DD-PBE0 on HSE06 geometries run on h-BN [P6_3/mmc], hydrogen–carbon complex (H_i–C_B), spin-1/2 defect with charge +1, symmetry close to C3v, in the experimental host lattice (remark: this charge is never the stable one) finished: net spin on all the B atoms = 0.01 electrons, net spin on all the C atoms = 0.05 electrons, net spin on all the H atoms = 0.18 electrons, net spin on all the N atoms = 0.77 electrons
PBEsol on HSE06 geometries run on GaN (gallium nitride), iron–boron complex (Fe_Ga–B_Ga), q = +1, S = 3, approximate C1 symmetry (remark: a state with opposed spins is lower; not HSE06's ground state) finished: net spin on all the B atoms = 0.02 electrons, net spin on all the Fe atoms = 3.84 electrons, net spin on all the Ga atoms = 0.16 electrons, net spin on all the N atoms = 1.98 electrons
r²SCAN on HSE06 geometries run on MgO (magnesium oxide), lithium–boron complex (Li_Mg–B_Mg), q = -1, S = 1/2, approximate Cs symmetry finished: net spin on all the B atoms = 0.65 electrons, net spin on all the Li atoms = 0.00 electrons, net spin on all the Mg atoms = 0.06 electrons, net spin on all the O atoms = 0.29 electrons
r²SCAN on HSE06 geometries run on HfSiO4 [I41/amd], B on Si's site next to Si on Hf's site, charge 0, spin 1/2, about C1 symmetry (remark: a lower, rearranged state exists) finished: net spin on all the B atoms = 0.00 electrons, net spin on all the Hf atoms = -0.01 electrons, net spin on all the O atoms = 1.01 electrons, net spin on all the Si atoms = 0.00 electrons
r²SCAN on HSE06 geometries run on β-Si3N4, germanium–boron complex (Ge_Si–B_Si), q = 0, S = 1/2, approximate Cs symmetry finished: net spin on all the B atoms = -0.01 electrons, net spin on all the Ge atoms = -0.01 electrons, net spin on all the N atoms = 1.02 electrons, net spin on all the Si atoms = 0.00 electrons
HSE06 run on 3C-SiC [F-43m], B on C's site next to B on Si's site, 3C polytype, charge -1, spin 1/2, about C3v symmetry finished: net spin on all the B atoms = 0.60 electrons, net spin on all the C atoms = 0.28 electrons, net spin on all the Si atoms = 0.12 electrons